Crystal & System & Theory & Remark & Saddle-point energy (isolated molecule + pristine glass taken as zero) [eV] \\
\hline
SiO2 (amorphous) & reaction Si-O + H2O → Si-OH + H-O of one molecule with one Si-O bond, lowest identified by screening such bonds & r2SCAN+rVV10 & barely checked against measurements; a learned potential made the glass; probably about 0.2 eV too low, to judge by coupled cluster on molecules; the attacked bond doesn't fully break & 0.35 \\